First-principles data

PBEsol run on trigonal Ti3Nb3Al2C4 (space group P3m1, No. 156) finished: ΔEf = -0.75 eV per atom
SevenNet-l3i5 (machine-learned potential) run on trigonal ordered In0.5Al0.5Sb (space group P3m1, No. 156) finished: ΔEf = -0.13 eV per atom
PBEsol run on orthorhombic ScGaO3 (space group Pnma, No. 62) finished: ΔEf = -2.76 eV per atom
PBEsol run on trigonal Al2Ga3BN6 (space group P3m1, No. 156) finished: ΔEf = -0.86 eV per atom
SCAN run on monoclinic ordered ZnGe0.5Si0.5N2 (space group Pc, No. 7) (remark: doubtful: it includes the strain energy of another functional's geometry) finished: ΔEf = -0.65 eV per atom
rSCAN run on wulfenite (PbMoO4) (space group I41/a) (remark: doubtful: it includes the strain energy of another functional's geometry) finished: ΔEf = -2.02 eV per atom; vs expt.: formation enthalpy -1051.9 kJ/mol (wulfenite, 298.15 K)
PBE run on cubic ScN finished: ΔEf = -1.92 eV per atom; vs expt.: formation enthalpy -285 kJ/mol (298 K)
r2SCAN run on monoclinic Ga2AlAs3 (space group Cm, No. 8) (remark: doubtful: it includes the strain energy of another functional's geometry) finished: ΔEf = -0.51 eV per atom